Calculations on ReB (Cmcm) with PBE yield a rigidity modulus of 112.3 GPa and an E of 303 GPa. With PBEsol, we obtain for Tl2HgSnTe4 (I-42m) an average linear CTE at room temperature from full quasi-harmonic PBEsol calculations of 36.8 ×10⁻⁶ K⁻¹ and a fraction of the positive thermal expansion canceled by negative-Grüneisen modes at room temperature (PBEsol) of 0.0 %. Calculations on Mn2VO5 (P-1, #2) with r2SCAN+U yield a volume per atom of 10.7 Å^3/atom. With r²SCAN, we obtain for Gd2Nb3N5 (P63/mmc) a volume per atom of 12.0 Å^3/atom.